According to ωB97M-V/SMD//B3LYP-D4 with no outer waters, the aqueous equilibrium [WO3(OH)]⁻ + C2H4O2 + H2O ⇌ [WO2(C2H3O2)(OH)2(H2O)]⁻ (ligand, in any protonation state: acetate) (remark: not checked against measurements, and ωB97M-V/SMD's mean absolute error on binding constants is 8.1 log units) has a log_10 K (25 °C) of -0.8 and a standard molar Gibbs energy of reaction at 25 °C of 4.4 kJ/mol. At the r2SCAN level, an O atom (of a hydroxyl; neighbours Ga at 1.88 Å (which has 4 O), Zn at 1.99 Å (3 O); H at 0.983 Å; 0.98 Å from the defect) at an O vacancy holding two H (charge +2; as one H on metal and a hydroxyl; the missing O was bonded to 2 In and 2 Zn; nearest metals Zn at 1.8 Å, In at 2.1 Å, In at 2.4 Å, Zn at 3.0 Å and Ga at 3.4 Å) in amorphous In-Ga-Zn-O (In:Ga:Zn = 1:1:2) (remark: such values missed their lab check; a learned potential made the glass; the sign means little, as η is near 1) shows a ¹⁷O quadrupolar coupling constant C_Q of 5.47 MHz and an EFG asymmetry parameter η of 0.89. At the transition-state theory on r2SCAN+rVV10 level, the reaction EtSH → C2H5S* + H* (by C-H scission; EtSH = ethanethiol) on bare molybdenum(110) (cell footprint 1.12 nm², gas pressure set to 10 Pa) (remark: this method missed its lab check on sticking probabilities; with estimated vibrations) shows a log10 A (s⁻¹), reaction from the adsorbed state, 250 °C of 13.3 and a log10(k/s⁻¹) from the adsorbed state at 250 °C of 6.9. At the transition-state theory with Eckart tunneling on CCSD(T)//ωB97X-D3(BJ) level, the gas-phase formation of MoO(OOH)Cl3 and HCl from MoOCl4 and H2O2 by protonolysis (remark: the same calculation in ωB97M-V missed its lab check on rates; its basis overbinds saddles with such heavy atoms, so the barrier is probably too low) shows a log10 rate constant (cm3 molecule-1 s-1, 100 °C, high-P limit) of -18.1, a log10 rate constant (cm3 molecule-1 s-1, 200 °C, high-P limit) of -17.3, a log10 rate constant (cm3 molecule-1 s-1, 300 °C, high-P limit) of -16.7 and a log10 rate constant (cm3 molecule-1 s-1, 400 °C, high-P limit) of -16.2. According to r2SCAN + T-matrix, C-site Al in 4H-SiC (polytype 4H, h site of the C sublattice, defect charge -1) (remark: not checked against measurements; the defect's scattering is probably a little low; a weak resonance can come from the cell's size) has a ν_res for phonon scattering of 6.0 THz. At the r2SCAN ΔSCF on r2SCAN+rVV10 geometries level, a C atom (in C2H5O; bonded to 3 H and C) of reacted Si(OEt)4 (split into C6H15O3Si (on O) and C2H5O (on Si)) on dried amorphous SiO2, with strained, exposed Si and 1.4 free OH per nm² (coverage 0.69 per nm²) (remark: not checked against measurements; one small patch, and a learned potential made the glass; the surface is metastable, as it has a lower form; other products may be lower) shows a core-level C 1s binding-energy shift (relative to C bonded to 3 H and C in gaseous Si(OEt)4) of 0.19 eV, an initial-state part of the C 1s shift (relative to C bonded to 3 H and C in gaseous Si(OEt)4) of 0.97 eV and a final-state (screening) part of the C 1s shift (relative to C bonded to 3 H and C in gaseous Si(OEt)4) of -0.78 eV. At the r2SCAN + T-matrix and Boltzmann transport level, B-site Mo in zinc-blende BAs (q = -1, n_def = 1 × 10²⁰ cm⁻³, no scattering by free carriers) (remark: this method missed its lab check on dopants that give free carriers) shows an average mass-only phonon-defect scattering rate at 1.5 THz of 0.35 ns⁻¹, an average mass-only phonon-defect scattering rate at 2 THz of 1.4 ns⁻¹, an average mass-only phonon-defect scattering rate at 3 THz of 15 ns⁻¹, an average mass-only phonon-defect scattering rate at 4 THz of 94 ns⁻¹, an average mass-only phonon-defect scattering rate at 6 THz of 32 ns⁻¹ and an average mass-only phonon-defect scattering rate at 8 THz of 33 ns⁻¹. At the PBEsol on HSE06 geometries level, a Si dangling bond (backed by three Si, a centre of the Pb family) (charge +1; 1.3 Å into the Si from the interface; nearest its centre are Si at 0.0 Å, Si at 2.3 Å and Si at 2.3 Å) in a stack of SiO2/Si(110) (remark: atoms' shifts narrowly missed their lab check; one small model of the interface) shows a change in initial-state Si 2p binding energy caused by the defect at one atom 3.5 Å from its centre of 0.44 eV, a change in initial-state Si 2p binding energy caused by the defect at one atom 3.6 Å from its centre of 0.42 eV, a change in initial-state Si 2p binding energy caused by the defect at one atom 3.8 Å from its centre of 0.41 eV, a mean initial-state Si 2p core-level shift (CLS) in binding energy due to the defect for 2 atoms at 3.9 Å from its centre (lower in value of 2 inequivalent sets there) of 0.33 eV, a defect-induced Si 2p XPS binding energy shift in the initial-state approximation for the one atom of the higher-valued of 2 types located 3.9 Å from the center of the defect of 0.42 eV and an average initial-state Si 2p BE shift due to the defect for 2 atoms 4.1 Å from its center of 0.30 eV. At the r2SCAN-D4//ωB97X-D3(BJ) level, gaseous MoO(OH)⁻ (triplet, anion of: hydroxooxomolybdenum) (remark: the singlet is spin-contaminated, so the true gap is probably about twice this) shows a S–T gap E_singlet − E_triplet (without ZPVE) of 0.12 eV. According to r2SCAN+rVV10, an adsorbed molybdenum cluster of 5 atoms on clean α-Al2O3(0001) (adsorption only, no surface reaction) (remark: this method missed its lab check; the flat form isn't level) has an energy of the heaped or upright form less the flat-lying form of -0.23 eV. According to ωB97X-D3(BJ), the TS of the protolysis HfCl4(g) + N2H4(g) → Hf(NH2NH)Cl3(g) + HCl(g) (S = 0 pathway) has an interatomic distance R(H-Cl) of the incipient bond of 1.32 angstrom and a Mayer bond index for the forming H-Cl bond of 0.88. At the optB86b-vdW on r2SCAN geometries level, C-site Mn in cubic TiC in Fm-3m shows a μ(Mn) of 1.18 μ_B. At the r2SCAN level, Ru on Ti's site in amorphous Ru50Ti50 (mean over sites) (remark: this method missed its lab check; a learned potential made the glass; only 1 site gave a value; sites were chosen for an easy hop of the host's atom) shows a difference in vacancy-mediated diffusion activation energy from Ti self-diffusion, taken as barrier difference less vacancy binding energy of 0.28 eV. At the LAK on r2SCAN geometries level, an In atom (bonded to 6 O; 3.06 Å from the defect) at an O vacancy holding one H (charge -1; as H on metal; the missing O was bonded to 3 In; nearest metals In at 1.8 Å, In at 2.0 Å, In at 2.5 Å, Zn at 2.6 Å and In at 3.6 Å) in amorphous In-Ga-Zn-O (In:Ga:Zn = 3:1:1) (remark: such values missed their lab check, which had only other elements; a learned potential made the glass; metals trap two of the electrons, and in HSE06 such forms are almost never as stable as charge +1) shows a ¹¹⁵In quadrupole coupling C_Q (eQV_zz/h) of 79 MHz. At the r2SCAN+rVV10 level, the reaction Co(CO)3(NO) → Co(CO)2(NO)* + CO on amorphous Si3N4 with 4.3 NH2 and 4.3 NH per nm² (1.16 nm² cell) (remark: this method missed its lab check on barriers; its edge-sharing tetrahedra may be unusually reactive; one patch of a glass that a learned potential made; the adsorbed and transition states count from slightly different forms of the surface; the slab has a lower form) shows a ΔE‡ (from the adsorbed state) of 1.11 eV. According to rev-vdW-DF2, CH2CHC adsorbed on Si-terminated IrSi(011) (axes b < a < c) has a minimum adsorbate–surface C–Ir distance of 2.01 angstrom, a minimum adsorbate–surface C–Si distance of 1.91 angstrom, a r_max(C–C), adsorbate-internal bonds of 1.51 angstrom and a C-H bond length of the adsorbed species of 1.10 angstrom. According to transition-state theory on rev-vdW-DF2//r2SCAN+rVV10, MoCl5 adsorbed on a full inhibitor layer of butylphosphonic acid (bound by BuPO3H2 + OH* → PC4H10O3* + H2O; 4.7 per nm²), less one molecule per cell, on amorphous Ta2O5 with 4.7 OH/nm² (1.27 nm² supercell) (remark: not checked against measurements; one patch of a glass that a learned potential made; the reference layer relaxed to a lower form; the slab has a lower form; with estimated vibrations) has an activation energy of non-dissociative desorption at 400 °C (Arrhenius) of 0.78 eV, a lg(k_des/s⁻¹), molecular desorption, T = 250 °C of 9.3, a lg(k_des/s⁻¹), molecular desorption, T = 400 °C of 11.1 and a lg(k_des/s⁻¹), molecular desorption, T = 550 °C of 12.1. According to r2SCAN with HSE06 band edges, P-site Sn in GaP (remark: this method missed its lab check on levels) has an E_ZPL (electron capture, initial charge 0) of 1.49 eV, an E_rel (e⁻ capture at q = 0) of 0.25 eV, a mean energy of the phonons coupled to electron capture by a center of charge 0 of 31 meV, a lower-bound estimate of the Huang–Rhys parameter S for electron trapping in charge state 0 of 8.1, a classical NMP barrier (e⁻ capture, initial charge state 0) of 1.51 eV and a free-to-bound emission linewidth at 300 K (electron capture in charge state 0) of 0.29 eV. At the LAK on r2SCAN geometries level, a Zn atom (neighbours O at 1.83, 1.88 and 1.97 Å; nearest metal Zn at 2.80 Å; 2.24 Å from the defect) at interstitial H (charge +1; as a hydroxyl; nearest metals Zn at 2.2 Å, Ga at 2.4 Å, Zn at 2.6 Å, Zn at 2.7 Å and In at 2.7 Å) in melt-quenched amorphous InGaZnO4 (quench rate 270 K/ps) (remark: such values missed their lab check; a learned potential made the glass) shows a ⁶⁷Zn NQCC (C_Q) of 50.0 MHz and an EFG asymmetry parameter η of 0.59. According to r2SCAN, the V_Ti–Cl complex in orthorhombic TiSi2 in Fddd (4 Ti and 6 Si around Cl, with one Si hop giving V_Si + Si_Ti) has a d_min(Cl-Ti) of 2.44 angstrom, a d_min(Cl-Si) of 2.74 angstrom and a distance from Cl to the nearest ideal Si lattice site (vacant) of 0.09 angstrom. According to PBE0-D3(BJ), the gas-phase reaction TaCl5(CO) → TaCl5 + CO has an interatomic distance from tantalum to the carbon atom of the leaving ligand in the reactant of 2.359 angstrom, a total WMBO to the leaving ligand of 0.38, an inverse compliance constant of the breaking bond of 76 N/m, an atoms-in-molecules (AIM) charge on the leaving ligand in the reactant of 0.02 e and a ΔE_elec for dissociation into unrelaxed fragments of 68 kJ/mol. At the r2SCAN level, Cu on Ga's site at the As core of the 90° Shockley partial in GaAs in F-43m (Burgers vector 1/6⟨112⟩, line along ⟨110⟩, glide plane (111), core structure: glide set, with the double-period reconstruction, one defect per 16.0 Å of line) (remark: this method missed its lab check in Si; includes the potential of a charged line, which depends on the cell) shows a binding energy to the dislocation in charge state -2 (positive = attractive) of 1.11 eV. According to RPBE + dilute-defect thermodynamics, antisite Pt on the Si sublattice in tetragonal Pt2Si in I4/mmm (remark: not checked against measurements) has an E_f^eff (300 °C, stoichiometric) of 2.59 eV, an apparent activation energy of defect formation at 300 °C for a 0.2 at.% Pt excess of 1.03 eV and an apparent activation energy of defect formation at 300 °C for a 0.2 at.% Si excess of 5.25 eV. According to r2SCAN+rVV10, the etch step *Zn + *OH + HF(g) → *Zn-F + H2O(g) (HF turning OH into H2O) on hydroxylated wurtzite ZnO(0001), with 5.6 bridging OH per nm² (1.08 nm² surface cell) (remark: not checked against measurements; a higher saddle may lie on the way; the polar slab has an unscreened field; the product is barely a minimum; the saddle covers only a later part of the step; the saddle covers only part of the step) has an ETS − E_products(ads) of 0.03 eV.